## KGa2Sn2 [I4/mmm]
r²SCAN results
modulus of rigidity (G): 15 GPa
elastic modulus (E): 40 GPa

## NaLi5Sb2 [P-4m2]
r²SCAN results
E_f: -0.66 eV atom⁻¹

## NiAs-type iron mononitride
r²SCAN results
rms electron velocity at the Fermi level: 2.68 10⁵ m/s
difference in squared plasma frequency (majority spin minus minority spin): 0.0 eV²

## monoclinic tin tungstate [C2/c]
HSE06 results
theoretical VBM–CBM gap: 3.42 eV
measured: SnWO4 (β, P213): optical gap = 2.91 eV (powder, microcubes)

## orthorhombic ScMo2GaB4 [Pmmm]
r²SCAN results
magnetic moment: 0.00 μB/atom

## monoclinic cesium dititanate [C2/m]
r2SCAN+rVV10 results
mean atomic volume: 17.6 A^3/atom

## monoclinic NaMgCd3P3 [Cm]
r²SCAN results
E_f: -0.37 eV atom⁻¹

## trigonal Ba2OBr2 [P-3m1]
HSE06 results
theoretical smallest valence-to-conduction band separation at the same k-point: 4.38 eV